Calculated properties

According to MS2, trigonal ordered Ga₀.₅Al₀.₅P (P3m1) (+1.5% uniaxial strain along [11-20]) has a direction-averaged hole mass mh (harmonic mean) of 0.341 m_0, an E_strain of 1.981 meV per atom and a uniaxial stress (+ tensile, − compressive) of 2.053 GPa.

At the DFT (PBE) level, KLaHf2O6 (P4/mmm) (remark: doubtful) shows a direction-averaged hole mass mh (harmonic mean) of 1.570 m_0.

At the DFT (LDA) level, tetragonal ordered PbTi₀.₅Hf₀.₅O₃ (P4/mmm) shows a direction-averaged hole mass mh (harmonic mean) of 0.407 m_0.

At the PBE+D3(BJ) level, trigonal ordered SnS₁.₂₅Se₀.₇₅ (P3m1) (+3% biaxial strain in the (0001) plane, other dimensions held) shows a direction-averaged hole mass mh (harmonic mean) of 0.678 m_0, an E_strain of 17.57 meV per atom and an average in-plane stress (σxx + σyy)/2 (tensile > 0) of 3.873 GPa.

At the DFT (LDA) level, cubic Mg₂C (dimagnesium carbide) (Fm-3m) (-2.4% uniaxial strain along [001]) shows a direction-averaged hole mass mh (harmonic mean) of 0.432 m_0, an E_strain of 7.362 meV per atom and a uniaxial stress (+ tensile, − compressive) of -7.607 GPa.

At the DFT (PBEsol) level, MgCdGe2O6 (Pmn21) shows a direction-averaged hole mass mh (harmonic mean) of 1.743 m_0.

At the LAK level, orthorhombic Al₄GaIn₂Sb₇ (Imm2) shows a direction-averaged hole mass mh (harmonic mean) of 0.148 m_0.

At the PBEsol+D3(BJ) level, wurtzite aluminum nitride (+1% uniaxial strain along [0001], other dimensions held) shows a direction-averaged hole mass mh (harmonic mean) of 0.644 m_0.

According to DFT (r2SCAN), a sheet of InSbSe₃ has a direction-averaged hole mass mh (harmonic mean) of 0.395 m_0.

At the DFT (PBEsol) level, rhombohedral ordered In₀.₅Al₁.₅O₃ (R3) shows a direction-averaged hole mass mh (harmonic mean) of 2.116 m_0.

According to DFT (PBEsol), tetragonal ZnPb₄Se₅ (I4/mmm) (on the lattice of Pb4SnSe5) (remark: doubtful) has a direction-averaged hole mass mh (harmonic mean) of 0.223 m_0.

At the DFT (PBE) level, tetragonal BTO (P4mm) (at 2.5 GPa) (remark: doubtful) shows a direction-averaged hole mass mh (harmonic mean) of 1.206 m_0.

At the DFT (r2SCAN) level, Rb3NbO8 (I-42m) (remark: doubtful) shows a direction-averaged hole mass mh (harmonic mean) of 4.437 m_0.

At the DFT (PBEsol) level, PbSc2ZrO6 (P21/c) (remark: doubtful) shows a direction-averaged hole mass mh (harmonic mean) of 2.627 m_0.

At the GLLB-SC level, trigonal ordered GaTe₀.₂₅Se₀.₇₅ (P3m1) shows a direction-averaged hole mass mh (harmonic mean) of 0.195 m_0.

According to DFT (PBEsol), GaAs (F-43m) (on the lattice of GaP) has a direction-averaged hole mass mh (harmonic mean) of 0.143 m_0. Experimentally, unstrained GaAs (zincblende, F-43m) has a hole mass of 0.45 m_e.

At the BLYP+D3 level, In3Al5Sb8 (Cm) shows a direction-averaged hole mass mh (harmonic mean) of 0.123 m_0.

At the DFT (PBE) level, tetragonal Cd₂Mg₅O₇ (I4/mmm) (+3% biaxial strain in the (001) plane, other dimensions held) shows a direction-averaged hole mass mh (harmonic mean) of 0.751 m_0, an E_strain of 17.55 meV per atom and an average in-plane stress (σxx + σyy)/2 (tensile > 0) of 8.062 GPa.

According to vdW-DF2, trigonal AgNaCl₂ (P3m1) (remark: doubtful) has a direction-averaged hole mass mh (harmonic mean) of 1.750 m_0.

At the LDA+SOC level, 4H-germanium carbide shows a direction-averaged hole mass mh (harmonic mean) of 0.454 m_0.

At the PBE+D3(BJ) level, hexagonal ordered W₀.₅Mo₀.₅SSe (P-6m2) (+1.5% uniaxial strain along [1-100]) shows a direction-averaged hole mass mh (harmonic mean) of 0.724 m_0, an E_strain of 2.612 meV per atom and a uniaxial stress (+ tensile, − compressive) of 2.974 GPa.

According to DFT (LDA), rhombohedral ordered Ge₂.₅Si₀.₅N₄ (R-3m) has a direction-averaged hole mass mh (harmonic mean) of 0.761 m_0.

According to GFN1-xTB (tight binding), monoclinic MoSeS (molybdenum sulfide selenide) (C2/m) (+2% biaxial strain in the (100) plane, other dimensions held) (remark: doubtful: it relaxed to a cell whose proportions differ from the given one's by over 8%) has a direction-averaged hole mass mh (harmonic mean) of 1.298 m_0, an E_strain of 7.950 meV per atom and an average in-plane stress (σxx + σyy)/2 (tensile > 0) of 3.215 GPa.

According to rev-vdW-DF2, tetragonal SnCdO₂ (P4mm) (at 3 GPa) has a direction-averaged hole mass mh (harmonic mean) of 0.590 m_0.